{"formula": "argutite (GeO2)", "case": "Ge vacancy defect, charge 0, spin 1, about Cs symmetry, nucleus: O with 3 Ge at 1.85 to 1.94 Å, 3.7 Å from the atom with the most spin, mean of 2 alike", "xc": "HSE06", "remark": "a lower, rearranged state exists; the state is in doubt; the ground state is unsure", "p-orbital spin population in the atom's PAW sphere [electrons]": 0.010}
{"formula": "V_O defect in the interface region of a-SiO2 on a-InGaZnO4, interface model 2", "case": "with the Fermi level at the a-InGaZnO4 VBM and O2 molecules as reference state, 3.2 Å into a-InGaZnO4 from interface 1, bonds to 2 gallium and 1 zinc", "xc": "HSE06", "remark": "one site in one model; a nearby site is lower; a lower state of another sort isn't counted; not converged with the cell's size; a lower structure may be missing; not checked against measurements", "formation energy (q = +2) [eV]": -0.45}
{"formula": "near-interfacial V_O center in the Al2O3 (amorphous)/β-Ga2O3(-201) stack", "case": "site with 2 Al and 2 Ga neighbors in amorphous Al2O3, 0.7 Å away from interface 2", "xc": "HSE06", "remark": "one site in one model; a metastable level; a lower structure may be missing; this method missed its lab check", "(+2/+1) charge transition level above the VBM of β-Ga2O3 [eV]": 3.85, "transition level below conduction band of β-Ga2O3 (+2/+1) [eV]": 0.34, "E(+2/+1) − EV, with EV of amorphous Al2O3 [eV]": 3.14, "E_CBM(a-Al2O3) − ε(+2/+1) [eV]": 2.30}
{"formula": "Ti5Si3 (titanium silicide)", "sg": "P63/mcm, No. 193", "case": "Co interstitial migration", "xc": "r²SCAN", "Co magnetic moment in the lowest-energy configuration [Bohr magnetons]": 0.0, "relaxation volume Ω_rel of the lowest-energy state [Å3]": 9.7, "shortest Co-Ti distance in the lowest-energy state [angstrom]": 2.14}